DFT results

- (010)-oriented Ga₂Al₃Sb₅ surface (Cm), 6.6 Å film: PBE electron affinity (EA) 4.7 eV